DFT results

Within PBEsol, trigonal Na2PbSe2 [No. 164] is found to have an average electron effective mass of 0.27 m₀. Within r²SCAN, YInSbAsO8 [I-4m2] is found to have an average electron effective mass of 0.34 m₀. orthorhombic ordered Cd0.25Zn0.75S0.5Se0.5 [No. 38] was studied in LDA, where its average electron effective mass equals 0.11 m₀. Within PBEsol, NaY2AgSe4 [P2/m] (remark: doubtful) is found to have an average electron effective mass of 0.56 m₀. AuPS2 [Pm] was studied in PBEsol+D3, where its average electron effective mass equals 0.38 m₀. Within PBEsol, tetragonal Sr2Cu2SSeF2 [No. 99] is found to have an average electron effective mass of 0.28 m₀. Within mTASK, rhombohedral LiAl2NbO6 [No. 146] (remark: doubtful) is found to have an average electron effective mass of 2.88 m₀. orthorhombic Cs2CaTeS [No. 46] was studied in r2SCAN+D3(BJ)-ATM, where its average electron effective mass equals 0.34 m₀. Within HLE17, trigonal Mg2CdZn3Te6 [No. 156] is found to have an average electron effective mass of 0.16 m₀. triclinic Zn2CdAl2Se6 [No. 1] was studied in PBEsol, where its average electron effective mass equals 0.14 m₀. Within TM, monoclinic Y4Te3Se4 [No. 12] (remark: doubtful) is found to have an average electron effective mass of 0.52 m₀. Ba2GaVO6 [Fm-3m] was studied in LDA, where its average electron effective mass equals 1.49 m₀. monoclinic Ba2Al2O5 [No. 12] was studied in EV93, where its average electron effective mass equals 0.79 m₀. Cu3VS3Te [R3m] was studied in PBEsol, where its average electron effective mass equals 1.55 m₀. RbAsSe3 [Immm] was studied in HLE16, where its average electron effective mass equals 1.05 m₀. cubic Ca2Br3F [No. 224] was studied in r2SCAN+D3(BJ)-ATM, where its average electron effective mass equals 0.75 m₀. Within LAK, trigonal InAl5As4Sb2 [No. 156] (remark: doubtful: the gap is so narrow that the bands may be inverted) is found to have an average electron effective mass of 0.22 m₀. tetragonal Tl2MgF4 [No. 139] was studied in LDA, where its average electron effective mass equals 0.39 m₀. Within r²SCAN, BaSr3S4 [P4/mmm] (remark: doubtful) is found to have an average electron effective mass of 0.44 m₀. NaSrBi [F-43m] was studied in LDA, where its average electron effective mass equals 0.11 m₀. Sr4Po3S [Pm-3m] was studied in optB88-vdW, where its average electron effective mass equals 0.34 m₀. AuCuInGaTeSe3 [P1] was studied in HSE06, where its average electron effective mass equals 0.09 m₀. Within optB88-vdW, tetragonal K2GaF5 [No. 123] is found to have an average electron effective mass of 0.61 m₀. monoclinic MgAl2SeS3 [No. 8] was studied in r2SCAN+D3(BJ)-ATM, where its average electron effective mass equals 0.47 m₀. Within r²SCAN, orthorhombic Cs2GeP2 [No. 72] is found to have an average electron effective mass of 0.88 m₀. Within LAK, monoclinic Mg4NbBiN6 [No. 8] is found to have an average electron effective mass of 0.57 m₀. orthorhombic Sn2CN4 [No. 41] was studied in r²SCAN, where its average electron effective mass equals 0.54 m₀. rhombohedral NaBiHf2O6 [No. 146] was studied in LDA, where its average electron effective mass equals 0.59 m₀. trigonal Pb5ZnS6 [No. 164] was studied in r²SCAN, where its average electron effective mass equals 0.28 m₀. Within HSE06, Cs3LaIn2S6 [Cm] is found to have an average electron effective mass of 0.31 m₀. InGa3Al2Sb6 [Pmm2] was studied in r²SCAN (remark: doubtful), where its average electron effective mass equals 0.13 m₀. Within r²SCAN, rhombohedral ordered In0.5Al2.5N2As [No. 146] is found to have an average electron effective mass of 0.24 m₀.